With phonons alone in r2SCAN, at 300 K, we obtain for Ni4BeZn3 (P4/mmm) a r2SCAN electron mean free path at 300 K, including any spin-orbit correction of 25.1 nm and an intrinsic (phonon-limited) resistivity ρ at 300 K of 4.59 uOhm cm. Calculations on Ca3Ir4Ge4 (I-43m) with r2SCAN yield an elastic shear modulus of 45 GPa and a modulus of elasticity in tension of 121 GPa. With Meep, on r2SCAN, we obtain for tetragonal Cd6 Nd1 (P4/mmm, tetragonal) a wire-grid polarizer extinction ratio at 193 nm of 2.2 dB and a wire-grid transmission for the passed polarisation at 193 nm of 24 %. Calculations on TlSe-type In₀.₅Ga₀.₅Te with Meep, on r2SCAN+rVV10 yield a wire-grid polarizer extinction ratio at 248 nm of 26.4 dB and a wire-grid transmission for the passed polarisation at 248 nm of 48 %. With r2SCAN with independent particles and HSE06's gap, where absorption reaches 1 per μm, we obtain for TeSe5 (C2) (remark: by direct transitions alone, 0.05 eV above the indirect gap) a photon energy at α = 1 × 10⁴ cm⁻¹ of 1.06 eV. With an optimally tuned hybrid (PBE-based, with a spin-orbit correction), we obtain for monoclinic K2 O4 Zn3 (C2/c, monoclinic) an offset of the lowest direct gap above the band gap, calculated with the optimally tuned hybrid of 0.00 eV. With r2SCAN, we obtain for monoclinic La5 Pt2(100) surface (C2/c, monoclinic) a surface energy γ of 0.82 J/m2. Calculations on chalcopyrite AgInS2 (I-42d) with HSE06 yield a calculated band gap of 1.52 eV. In experiments on it, the band gap is 1.91 eV (chalcopyrite, 300 K, direct, photoconductivity). With r2SCAN, we obtain for Pd5ZnSe (P4/mmm) a density ρ of 10.26 g/cm^3, an energy relative to the most stable decomposition products of -15 meV atom⁻¹, a cohesive energy Ec of 3.84 eV/atom and a D(EF) of 0.26 per eV per atom. Calculations on orthorhombic Br2 I2 Nb1 (Immm, orthorhombic) with HSE06+D3 yield a net magnetization of 0.00 μB/atom. With r2SCAN, we obtain for antiperovskite Sc₃AlC an elastic shear modulus of 91 GPa and a modulus of elasticity in tension of 212 GPa. Calculations on monoclinic Al2 Fe8 Ge1(20-1) surface (C2/m, monoclinic) with r2SCAN yield a surface energy γ of 1.88 J/m2. Calculations on orthorhombic Al1 Ga1 O4 Zn1 (Imma, orthorhombic) with HSE06 yield a calculated minimum direct energy gap of 5.16 eV. Calculations on Sr9Ni7O21 (R-3c) with r2SCAN+U yield a bulk modulus B0 of 117 GPa. With r2SCAN, we obtain for hexagonal In1 Nb1 S2 (P-6m2, hexagonal) a r2SCAN electron-phonon resistivity at 300 K in the lowest-resistivity direction, including any SOC correction of 66.86 uOhm cm. With r2SCAN, we obtain for rhombohedral Rh3 Sn1 Sr2 (R-3m, rhombohedral) a formation energy of -0.50 eV/atom. Calculations on stannite Ag2CdGeSe4 (I-42m) with r2SCAN yield a formation energy of -0.37 eV/atom. With HSE06 with spin-orbit coupling where it matters, over all directions, we obtain for Al2GeSe (I-42d) a conduction-band effective mass of 0.40 m0. Calculations on rhombohedral Cr1 Ga1 O3 (R-3, rhombohedral) with r2SCAN yield a cell volume per atom of 9.7 A^3/atom. Calculations on cubic ordered Cd₀.₇₅Zn₀.₂₅Se (P-43m, cubic) with HSE06 yield a calculated minimum direct energy gap of 1.66 eV and a calculated SOC-corrected band gap of 1.52 eV. With r2SCAN, we obtain for the (100) surface of Sc3ZnC (Pm-3m) a surface energy γ of 1.26 J/m2. Calculations on monoclinic ordered CuGaSe₁.₅S₀.₅(101) surface (C2, monoclinic) with r2SCAN+rVV10 yield a surface energy γ of 0.64 J/m2. Calculations on Rb3Au7 (Cmmm) with the bands' velocities (r2SCAN, with PBEsol's spin-orbit correction) yield an ωp (r2SCAN + SOC correction, if any) of 3.13 eV. With r2SCAN+U, we obtain for monoclinic Mg4 O9 W2 (C2/c, monoclinic) a cell volume per atom of 10.7 A^3/atom. With r2SCAN+rVV10, we obtain for monoclinic Ba₂MgSi₂O₇(110) surface a surface energy γ of 0.91 J/m2. Calculations on orthorhombic Ba1 Ga3 Mg5 (Cmcm, orthorhombic) with r2SCAN yield a net magnetization of 0.00 μB/atom. With perturbation theory (r2SCAN), we obtain for trigonal Te an ε∞ (AMSET input) of 32.8. Calculations on Ba2P7Br (P21/m) with PBEsol, with HSE06's band energies yield an acoustic-mode share of the resistance to electron transport, to the nearest 5 percent of 0.00 %, a momentum relaxation time τm of electrons of 8 fs, a μe (best axis, full e–ph matrix elements) of 23 cm² V⁻¹ s⁻¹, an absolute value of the Seebeck coefficient S at n = 10¹⁸ cm⁻³ (n-type, same model) of 480 μV/K, an electron density-of-states effective mass (HSE06) of 1.19 m0 and a percentage of hole resistivity due to acoustic phonon scattering (rounded to the nearest 5%) of 5 %. With r2SCAN, we obtain for trigonal Hf1 Mn3 (P3m1, trigonal) an elastic shear modulus of 83 GPa and a modulus of elasticity in tension of 188 GPa. With PBEsol+U+V (U and V by linear response), we obtain for trigonal K3 O8 V3 (P-3m1, trigonal) (element: V) a PBEsol+U+V max. site moment of 1.54 μB. Calculations on monoclinic Ba2 O6 Sr1 U1(011) surface (P2₁/c, monoclinic) with r2SCAN (remark: perhaps lowered by a distortion) yield a surface energy γ of 0.92 J/m2. Calculations on La3AgSiS7 (P63) with TASK yield a calculated direct–fundamental bandgap difference (TASK) of 0.12 eV.